| Formula | Case | Functional | Remark | Result |
|---|---|---|---|---|
| solid In(Me)3 | molecular crystal, sp. gr. P42/n, Z(primitive) = 8 | PBE0-D4//rev-vdW-DF2 | the same calculation in rev-vdW-DF2 missed its lab check on differences between like compounds; the crystal has an imaginary mode | static sublimation energy (no vibrations) 70.1 kJ/mol; sublimation enthalpy at 298 K 62.0 kJ/mol; D4 dispersion part of the static sublimation energy 54.0 kJ/mol |
| zinc-blende Si0.5Ge0.5 | Si self-interstitial, an ordered alloy, charge +1, spin 1/2, about C1 symmetry, nucleus: Si with 4 Si at 2.34 to 2.41 Å and 1 Ge at 2.74 Å, part of the defect, 2.41 Å from the atom with the most spin | DFT-HSE06 | this charge is never the stable one; sensitive to the k-mesh; the isotropic part lacks core polarization | isotropic ²⁹Si hyperfine coupling a 6.57 MHz; axial ²⁹Si hyperfine coupling b (A∥ = a + 2b) 1.78 MHz |